Simulation summary

| Compound | Symmetry | System | Method | Remark | Result | expt. |
|---|---|---|---|---|---|---|
| NbMoSSe3 | P3m1 | - | LAK | - | density of states within about 0.2 eV of the Fermi energy 0.437 states/eV per atom | - |
| Sn2Sc2Te5 | P-3m1 | - | rVV10 | - | ΔH_f -0.74 eV per atom | - |
| CsBrF2 | R-3m, #166 | biaxially strained by +1.5% in the (0001) plane, cell otherwise fixed | r2SCAN+D3(BJ) | - | energy difference ΔE with respect to the unstrained lattice 0.597 meV atom⁻¹; direction-averaged in-plane stress σ_ip (positive for tension) 0.600 GPa | - |
| YCu4Zn2 | I4/mmm, #139 | biaxially strained by +2.25% in the (001) plane, cell otherwise fixed | PBEsol | - | density of states within about 0.2 eV of the Fermi energy 0.467 states/eV per atom; direction-averaged in-plane stress σ_ip (positive for tension) 5.603 GPa | - |
| HgSbAs | R3m, #160 | - | PBEsol | - | density of states within about 0.2 eV of the Fermi energy 0.294 states/eV per atom; ⟨v_F⟩ 7.913 10⁵ m/s; G_H 13.34 GPa; isotropic Young's modulus in the Voigt–Reuss–Hill (VRH) scheme 34.60 GPa; second-order elastic constant C11 58.65 GPa; second-order elastic constant C12 27.29 GPa | - |
| BaRaZrSnO6 | F-43m, #216 | - | MS0 | - | volume 14.7 Å^3/atom | - |
| Zn2Sb2O7 | C2/c, #15 | using the Zn2V2O7 cell parameters | HSE06 | - | computed E_g 2.66 eV | - |
| MgTaAu2 | Pmmm, #47 | - | PET-MAD-S 1.6 (machine-learned potential) | - | bulk modulus 126 GPa | - |
| zinc-blende CdSe | - | uniaxial strain ε = +2% along [110] | PBEsol | - | computed E_g 0.39 eV | unstrained CdSe (sphalerite, F-43m): band gap = 1.7 eV (300 K, direct) |
| Nb4AlSnC2 | P-6m2, #187 | - | PBEsol | without LO-TO splitting | maximum zone-center phonon frequency (no LO-TO splitting) 648 cm⁻¹ | - |
| Cu2CdSiSeTe3 | Cm, #8 | - | PBEsol | - | computed E_g 0.29 eV | - |
| BaCoCu2O4 | P4/mmm, #123 | using the SrCoCu2O4 cell parameters | r2SCAN | doubtful: the run may have ended in a false, metastable or unconverged electronic or spin state | density of states within about 0.2 eV of the Fermi energy 0.608 states/eV per atom; spin polarization around the Fermi energy -78.28 %; maximum local spin moment 1.534 μB | - |
| KN3 | R-3m, #166 | - | PET-OMAD-S (machine-learned potential) | - | bulk modulus 17 GPa | KN3 (I4/mcm): bulk modulus = 18.6 GPa |
| ZrGaSi | P-6m2, #187 | - | PET-OMAD-S (machine-learned potential) | - | volume 16.8 Å^3/atom | - |
| YNiB2 | Amm2, #38 | - | HSE06 | - | aggregate shear-wave velocity V_S 3.375 km s⁻¹; Debye temperature from elastic wave velocities 471.3 K | - |
| FeC2N2S2 | C2/m | -1.5% uniaxial strain along [100] | r2SCAN+rVV10 | not the ground state | min. optical phonon freq. at Γ (imag. as negative) 124.9 cm⁻¹ | - |
| CaLa2Ir | R3m | at 2 GPa | r2SCAN | - | min. optical phonon freq. at Γ (imag. as negative) 57.46 cm⁻¹ | - |
| BaMgZn2Ga2 | P-3m1, #164 | - | PBEsol+D3(BJ) | - | volume 20.6 Å^3/atom | - |
| ordered InP0.4As0.4Sb0.2 | Cm, #8 | - | r2SCAN | - | lattice parameter a 14.35 Å; unit-cell edge length b 4.323 Å; c lattice constant 10.59 Å; ρ_calc 5.279 g/cm^3; mean nearest-neighbour distance 2.604 Å; angle between the a and c axes of the conventional cell 119.6 ° | - |
| Zr3HfCN3 | Amm2 | - | HSE06 | doubtful: the k-mesh, or the interpolation on it, may be too coarse | density of states within about 0.2 eV of the Fermi energy 0.244 states/eV per atom | - |
| ordered In0.4Ga0.4Al0.2P | Imm2, #44 | - | PBEsol | - | min. optical phonon freq. at Γ (imag. as negative) 58.83 cm⁻¹ | - |
| In3GaSb4 | Amm2 | - | r2SCAN | - | ρ_calc 5.563 g/cm^3; mean nearest-neighbour distance 2.753 Å; lattice parameter a 4.562 Å; unit-cell edge length b 9.134 Å; c lattice constant 12.91 Å; average distance from the Sb site to its 4 nearest neighbors 2.796 Å | - |
| W3Mo | Fm-3m | - | r2SCAN | doubtful | density of states within about 0.2 eV of the Fermi energy 0.423 states/eV per atom | - |
| ordered Na0.5Cs0.5SrCl3 | R3, #146 | using the NaSr2TlCl6 cell parameters | LDA | - | computed E_g 4.76 eV | - |